Simulation summary

compound & theory & rigidity modulus μ of the isotropic aggregate [GPa] & orientation-averaged Young's modulus [GPa] & polycrystalline Poisson's ratio ν & C11 [GPa] & C12 [GPa] & C13 [GPa] & expt. \\
\hline
fluorite europous fluoride & r2SCAN0 & 34.7 & 90.5 & 0.306 & 128 & 52.8 & 52.8 & shear modulus = 30.81 GPa (fluorite, 300 K, Hill average, ultrasonic pulse), Poisson's ratio = 0.294 (fluorite, single crystal, 300 K, Hill average of single-crystal constants, ultrasonic pulse), C11 = 107.4 GPa (fluorite, single crystal, 300 K, ultrasonic), C12 = 50.1 GPa (fluorite, single crystal, 77 K, ultrasonic) \\